First-principles data

LiAgTaNbO6 (R3) / v2-sregTM (remark: doubtful) / m$_{h}$* (harmonic average over directions): 1.875 m_e
orthorhombic BaCaZnTe$_{3}$ (Cmcm), [001]–[100] shear strain: +6.75% / DFT-PBEsol (remark: without LO-TO splitting) / highest Γ-point phonon frequency: 207 1/cm